{"formula": "Cd4ZnS4Se", "sg": "R3m", "xc": "AM05", "calculated band-gap energy [eV]": 1.08}
{"formula": "Al5B2P2N5", "sg": "R3m", "xc": "HSE06", "E_f [eV per atom]": -0.83}
{"formula": "LiSr2AgO4", "sg": "P4/mmm", "case": "-1.5% uniaxial strain along [001]", "xc": "r²SCAN+rVV10", "V/N [A^3/atom]": 13.5}
{"formula": "VNb5Hf2S12", "sg": "P1", "xc": "MACE-MPA-0 (machine-learned potential)", "V/N [A^3/atom]": 21.1}